Simulation summary

| formula | symmetry | method | remark | result |
|---|---|---|---|---|
| GaMg2O4 | No. 139 | DFT (PBEsol) | - | density of states within about 0.2 eV of the Fermi energy 0.686 states/eV per atom |
| AgMgY2 | No. 11 | DFT (r2SCAN) | - | atomic volume 26.1 A^3/atom |
| CoPdNi6 | P-6m2 | PET-OMat-S (machine-learned potential) | without LO-TO splitting | highest-frequency Γ mode without LO–TO splitting 291 cm⁻¹ |
| InPd | No. 191 | DFT (r2SCAN) | - | incompressibility 110 GPa |